Crystal & Space group & Functional & Bulk modulus K [GPa] \\
\hline
Al4As3InP2 & Imm2 & PET-MAD-S 1.6 (machine-learned potential) & 68 \\
AsI6Li2Tl & R-3 & MACE-MPA-0 (machine-learned potential) & 10 \\
H6RhY & R-3m & PET-OMat-S (machine-learned potential) & 65 \\
Ru2PtAl4 & R-3m & GGA-PBEsol & 174 \\